formula	space group	system	theory	remark	density of states within about 0.2 eV of the Fermi level [states/eV per atom]
MoReSe4	P-6m2	keeping the MoReS4 lattice	LDA	-	0.459
W2MoGeSi5	Cm	-	PBEsol	doubtful	0.106